First-principles data

trigonal Ba2SH2 (P-3m1, no. 164), at 1.5 GPa
functional: DFT-r2SCAN
volume: 24.9 Å³/atom